| Crystal | Space group | Case | Functional | Result |
|---|---|---|---|---|
| AlCu | R-3m | - | PBEsol | electronic density of states near the Fermi level (within about 0.2 eV) 0.328 states/eV per atom; average Fermi velocity 9.187 10⁵ m/s |
| α-Ti (0001) | P63/mmc | 11.6 Å film | r2SCAN | electronic density of states near the Fermi level (within about 0.2 eV) 1.380 states/eV per atom |
| Fe | - | (001)-cut slab, about 13 Å thick, with Ta for the outermost Fe | PBE | electronic density of states near the Fermi level (within about 0.2 eV) 1.030 states/eV per atom; spin polarization P close to the Fermi level 17.43 %; maximum local spin moment 2.343 μB |
| Au3Pd (1 0 0) | I4/mmm | 4.1 Å film | PBEsol | electronic density of states near the Fermi level (within about 0.2 eV) 0.498 states/eV per atom |